DFT results

| compound | system | functional | remark | fractional change in the c lattice constant if the supercell were relaxed [%] | strain ⊥ c expected on cell optimisation [%] | linear lattice dilation per unit dopant density [Å^3] | computed lattice-strain contribution to the doping-induced band gap change [eV] |
|---|---|---|---|---|---|---|---|
| Si3Ge (P-4m2) with In on 2.08% of the Si sites (7.5×10²⁰ cm⁻³) | ordered alloy, periodic array of neutral dopants, site beside 2 Si and 2 Ge, at the undoped r2SCAN lattice, site symmetry mm2 | r2SCAN | not checked against measurements; another form is close in energy, and other methods may prefer it | 0.392 | 0.246 | 3.91 | 0.012 |
| 4H-SiC (space group P6₃mc) with 1.56% of the C atoms replaced by As (7.6×10²⁰ cm⁻³) | periodic array of neutral dopants, site beside 4 Si (hexagonal), at the undoped r2SCAN lattice, site symmetry 3m | r2SCAN | not checked against measurements; another form is close in energy, and other methods may prefer it | 0.402 | 0.387 | 5.18 | 0.000 |
| SnO$_2$:Cl (P42/mnm, 2.08% of the O sublattice, [Cl] = 1.1×10²¹ cm⁻³) | periodic array of neutral dopants, at the undoped r2SCAN lattice, site symmetry mm2 | r2SCAN | not checked against measurements; another form is close in energy, and other methods may prefer it | 0.620 | 0.801 | 6.44 | -0.253 |